DFT (r2SCAN) predicts that Mg4ZnSn3 (P4/mmm) has a width of hyperbolic range of 0.00 eV and a mean interband ε2 from 800 to 2500 nm of 36.
DFT (r2SCAN) gives YMoRu (Imma) a width of hyperbolic range of 0.00 eV and a mean interband ε2 from 800 to 2500 nm of 49.
DFT (r2SCAN) predicts that Ba2CaMg (P4mm) has a width of hyperbolic range of 0.00 eV and a mean interband ε2 from 800 to 2500 nm of 31.
DFT (r2SCAN) predicts that NiPtCuSn (Pmmm) has a width of hyperbolic range of 0.00 eV and a mean interband ε2 from 800 to 2500 nm of 21.
DFT (r2SCAN) gives Sr6RhPt (P-31c) a width of hyperbolic range of 0.00 eV and a mean interband ε2 from 800 to 2500 nm of 27.
DFT (r2SCAN) gives BaAg12 (I4/mmm) a width of hyperbolic range of 0.00 eV and a mean interband ε2 from 800 to 2500 nm of 52.
DFT (r2SCAN) gives La2ScZn3Ga4 (P-4m2) a width of hyperbolic range of 0.00 eV and a mean interband ε2 from 800 to 2500 nm of 39.
DFT (r2SCAN) gives Ba4CdIn (P4/mmm) a width of hyperbolic range of 0.00 eV and a mean interband ε2 from 800 to 2500 nm of 26.